Crystal	Space group	System	Method	Remark	Result
BaCa$_2$GaO$_4$F	I4/mcm	-	SevenNet-l3i5+D3(BJ) (machine-learned potential)	-	average volume per atom 13.8 Å3/atom
Hf$_2$Sn$_2$S$_5$Se$_3$	Pm	-	rev-vdW-DF2	-	average volume per atom 24.0 Å3/atom
SrPdZnAs$_2$	I$\bar{4}$m2	-	GGA-PBEsol	-	enthalpy of formation -0.65 eV atom⁻¹
Co$_2$Ag$_2$Cu	I4mm	-	HSE06 hybrid DFT	-	average DOS within approximately ±0.2 eV of the Fermi level 0.222 states/eV per atom; spin polarization ratio near the Fermi energy -6.45 %; maximum spin magnetic moment on a single atom 2.162 μ_B
InScZnO$_4$	R3m	-	r2SCAN meta-GGA	-	computed minimum direct band gap 2.303 eV
Sc3Al3WO12	R3	-	CHGNet 0.3.0+D3(BJ) (machine-learned potential)	without LO-TO splitting	highest phonon wavenumber at q = 0 (without LO–TO splitting) 869 cm^-1
LaZrPd$_6$	P4/mmm	+1.5% uniaxial strain along [100], other dimensions held	HSE06 hybrid DFT	-	computed band gap 0.00 eV
InGeTe$_3$	R$\bar{3}$	-4.5% biaxial strain in the (0001) plane	HSE06+D3	-	average volume per atom 29.9 Å3/atom
β-PbO	-	at 1 GPa	rev-vdW-DF2	-	hole effective mass m$_h$* harmonically averaged over directions 1.943 m₀
Hf$_4$O$_4$TeS$_3$	I4mm	I4mm order with 43% unlike pairs	r2SCAN+D3(BJ)	-	average volume per atom 16.5 Å3/atom
C$_4$H$_{10}$N$_2$O$_4$	P2$_1$2$_1$2$_1$	-0.5% biaxial strain in the (001) plane	rVV10	-	average electron effective mass 3.37 m₀
Pt$_8$Ni	I4/mmm	-	r2SCAN meta-GGA	-	net magnetic moment μ 0.30 μ_B/atom
MgZn5S6	C222	-	mBJ	-	optical absorption threshold at 10 per micron 5.089 eV; reflectivity at 589 nm 13.53 %; index of refraction n for 589 nm light 2.163; k (589 nm) 0.000; index of refraction n for 193 nm light 3.013; k (193 nm) 0.769
GaAlNBi	P3m1	-	GGA-PBEsol	-	enthalpy of formation -0.12 eV atom⁻¹
Mn$_2$CoS$_2$O$_4$	Cm	-	PBEsol+DMFT	-	computed band gap 0.00 eV
K2BaMnV2O8	P-3m1	-2% biaxial strain in the (11-20) plane	GGA-PBEsol	-	maximum spin magnetic moment on a single atom 3.873 μ_B; strain energy per atom 6.029 meV per atom; average in-plane normal stress (+ tensile, − compressive) -3.196 GPa